Calculated properties

At the PBEsol on HSE06 geometries level, a nearest-neighbor Sc_Al–O_N pair in aluminum nitride (AlN) (charge 0, spin 1/2, about C1 symmetry, nucleus: Sc with 3 N at 2.02 to 2.13 Å and 1 O at 2.14 Å, part of the defect and with the most spin) (remark: transition-metal guests' couplings missed their lab check; the orbital term is left out, and may be large) shows an isotropic component of the ⁴⁵Sc hyperfine interaction of 91.4 MHz and an axial ⁴⁵Sc HFC parameter b (A_∥ = A_iso + 2b) of 31.6 MHz.
At the DD-PBE0 on HSE06 geometries level, Sc on Hf's site next to Zr on Hf's site in monoclinic HfO2 (P21/c) (charge 0, spin 1/2, about C1 symmetry, nucleus: Sc with 7 O at 2.06 to 2.33 Å, part of the defect, 2.19 Å from the atom with the most spin) (remark: transition-metal guests' couplings missed their lab check) shows an isotropic component of the ⁴⁵Sc hyperfine interaction of -11.4 MHz and an axial ⁴⁵Sc HFC parameter b (A_∥ = A_iso + 2b) of -0.32 MHz.